| Compound | Space group | System | Method | Remark | Result | experiment |
|---|---|---|---|---|---|---|
| InY$_2$Zn | Fm-3m, #225 | H$_\text{i}^{0}$ defect, supercell size: 32 atoms, reference: pure elements | r2SCAN+D3(BJ)-ATM+SOC | - | E$_{form}$ -0.10 eV | - |
| InMg$_2$Ru | P6$_3$/mmc, #194 | (0001) face, film thickness 16.7 Å | LDA | - | DOS within ~0.2 eV of E$_F$ 0.589 states/eV per atom | - |
| H$_6$Li$_2$O$_6$Pt | P-3, #147 | Na$_\text{Li}$ defect, on 1 of 6 sublattice sites | r2SCAN+D3(BJ) | - | lattice parameter along the a axis 5.370 angstrom; lattice constant c 4.439 angstrom; average distance from the impurity site to the 6 nearest atoms 2.228 angstrom; change in cell volume per atom 3.549 % | - |
| Mo$_4$Si$_3$W$_2$ | C2, #5 | - | TPSS | - | DOS within ~0.4 eV of E$_F$ 0.464 states/eV per atom | - |
| CaTiO3 | R-3 | (10-11) surface, 13.1 Å film | LDA | - | electron affinity 1.69 eV | - |
| La$_3$Pd$_{12}$Ti | P4/mmm, #123 | Vac$_\text{Pd}^{0}$ defect (site 3 of 5), 32 atoms/cell | AM05 | - | DOS within ~0.4 eV of E$_F$ 0.300 states/eV per atom | - |
| ordered Mg$_{0.5}$Zn$_{0.5}$S | P-4m2, #115 | Ga$_\text{Mg}$ defect, on 1 of 8 sublattice sites | PBEsol | - | substitution energy 2.75 eV | - |
| Ag$_2$Se$_8$Sn$_3$ | C2/m, #12 | Al$_\text{Sn}$ defect (site 2 of 2), on 1 of 6 sublattice sites | rev-vdW-DF2 | doubtful: it includes the strain energy of another functional's geometry | substitution energy -0.97 eV | - |
| Ni$_3$O$_8$SbZn$_2$ | R-3m, #166 | Au$_\text{Zn}$ defect, on 1 of 4 sublattice sites | PBEsol+DMFT | not the ground state | largest screened d-shell local moment in the paramagnetic phase 1.770 μ_B; largest equal-time local magnetic moment of any d shell 1.848 μ_B | - |
| Ga$_3$GeSc$_4$ | Pmm2, #25 | Li$_\text{Ga}$ defect (site 1 of 3), on 1 of 12 sublattice sites | PBEsol | - | substitution energy 2.03 eV | - |
| Mn$_3$Pt$_5$ | P2/m, #10 | Vac$_\text{Pt}^{0}$ defect (site 4 of 4), 32 atoms/cell | r²SCAN | - | DOS within ~0.4 eV of E$_F$ 0.503 states/eV per atom; M$_{tot}$ per cell 0.016 μ_B; highest spin moment of any atom 4.182 μ_B | - |
| F$_3$Ir$_2$O$_2$ | - | (001) slab, about 11 Å thick, orientation given in the ordered crystal's axes, with bromine in place of the outermost fluorine | LDA | doubtful: the cells may be in different spin or electronic states, so their differences needn't come from the stated change | DOS within ~0.2 eV of E$_F$ 0.541 states/eV per atom | - |
| AuCa$_2$Pt | Amm2, #38 | (010) face, film thickness 5.8 Å | rev-vdW-DF2 | - | electron work function 3.33 eV | - |
| In2Ga2S5Se | C2 | - | sX-LDA | - | calculated smallest direct gap 0.697 eV | - |
| Au$_6$CaGe$_2$ | P4/mmm, #123 | Ga$_\text{Au}$ defect (12-fold site), on 1 of 24 sublattice sites | PET-OMat-S (machine-learned potential) | - | substitution energy -0.28 eV | - |
| TaMo3S4Te4 | Pm | Sb substituting for Te (site 3 of 4), 1 in 8 | rVV10 | - | substitution energy 0.92 eV | - |
| AlC$_2$Ge$_{13}$ | Cm, #8 | two solute atoms near each other | GFN1-xTB (tight binding) | - | DOS within ~0.4 eV of E$_F$ 0.126 states/eV per atom | - |
| BaBi$_2$Mg$_2$ | I4/mmm, #139 | Vac$_\text{Ba}^{0}$ defect, supercell size: 45 atoms, reference: pure elements | vdW-DF3-opt2 | doubtful: it includes the strain energy of another functional's geometry | E$_{form}$ 3.06 eV | - |
| BiRu$_2$Sc | Fm-3m, #225 | (110) face, film thickness 9.1 Å | PBEsol | - | electron work function 4.08 eV | - |
| AsBaSc | P4/nmm, #129 | Sb$_\text{As}$ defect, on 1 of 8 sublattice sites | PET-OMat-S (machine-learned potential) | - | substitution energy 0.57 eV | - |
| LaAg2Zn10 | P-1 | neutral Zn vacancy (next to 2 Ag, 1 La and 11 Zn), 26-atom cell, from the pure elements | PET-OMat-S (machine-learned potential) | - | E$_{form}$ 0.83 eV | - |
| I$_4$Na$_2$Pb | Cmmm, #65 | - | HSE06 | - | calculated widest band gap in the vicinity of the Fermi level 3.598 eV; calculated HOMO-LUMO gap 3.598 eV | - |
| La$_2$SbSe | R-3m, #166 | (11-20) face, film thickness 4.4 Å | TM | - | electron work function 2.86 eV | - |
| delta-CuTi | P4/mmm, #123 | - | vdW-DF-cx | - | C$_{33}$ 184.8 GPa; C$_{44}$ 85.66 GPa; ν$_{VRH}$ 0.412 | CuTi (amorphous): Poisson's ratio 0.36 (293 K) |
| Cr$_2$VW | Fm-3m, #225 | (110) face, film thickness 8.3 Å | MVS | - | electron work function 4.93 eV | - |
| AsMgPSn | Cc, #9 | - | SevenNet-0+D3(BJ) (machine-learned potential) | - | polycrystalline shear modulus in the Voigt-Reuss-Hill approximation 17.66 GPa; E$_{Hill}$ 48.03 GPa; ν$_{VRH}$ 0.360; polycrystalline P-wave velocity 4.489 km s⁻¹; transverse elastic wave velocity in the polycrystal 2.101 km s⁻¹; Debye temperature from elastic constants 238.2 K | - |
| Mg$_4$Pt$_5$Y | P4/mmm, #123 | - | r²SCAN | - | lattice parameter along the a axis 3.348 angstrom; lattice constant c 14.97 angstrom; mass per unit volume 11.49 g/cm^3; average nearest-neighbour interatomic distance 2.780 angstrom; shortest interatomic distance 2.748 angstrom | - |
| CaAu7 | Fm-3m | neutral Ca-on-Au antisite (next to 10 Au and 2 Ca), 32-atom cell | PBEsol | - | DOS within ~0.4 eV of E$_F$ 0.319 states/eV per atom | - |
| AlIn$_2$Mg$_9$ | P4/mmm, #123 | Vac$_\text{Mg}^{0}$ defect (site 1 of 4), supercell size: 48 atoms, reference: pure elements | HSE06 | doubtful: it includes the strain energy of another functional's geometry | E$_{form}$ 0.81 eV | - |
| ErTlSe2 | R-3m | - | HSE06 | - | highest spin moment of any atom 3.000 μ_B | - |
| PdPtSb$_2$ | P-3m1, #164 | Sn$_\text{Sb}$ defect, on 1 of 18 sublattice sites | PBEsol | - | substitution energy -0.28 eV | - |
| O$_3$SrTi | R-3c, #167 | La$_\text{Sr}$ defect, on 1 of 8 sublattice sites | r²SCAN | - | calculated widest band gap in the vicinity of the Fermi level 2.572 eV; calculated HOMO-LUMO gap 0.000 eV | undoped O3SrTi (perovskite): band gap 3.2 eV (indirect, approximate) |